First-principles data

Formula & Symmetry & Theory & Remark & Magnetic moment [μB per atom] \\
\hline
tetragonal Pd$_5$CeAs & P4/mmm & r²SCAN & - & 0.00 \\
Y3InC & Pm-3m & r2SCAN+rVV10 & - & 0.00 \\
Tb16FeP15 & Im-3m & PBEsol & 4f moments left out; the magnetic order is undecided & 0.00 \\
orthorhombic Cu$_4$Mg$_9$Y$_{11}$ & Cmmm & r²SCAN & the magnetic order is undecided & 0.00 \\
tetragonal PbSe$_2$ & I4/mcm & r²SCAN & - & 0.00 \\
orthorhombic Au$_3$Rb$_2$ & Immm & r²SCAN & - & 0.00 \\
monoclinic Zr$_8$O$_2$N$_3$ & C2/m & HSE06 & - & 0.00 \\
orthorhombic Ag$_2$Sr$_3$Ge$_3$ & Cmcm & r²SCAN & - & 0.00 \\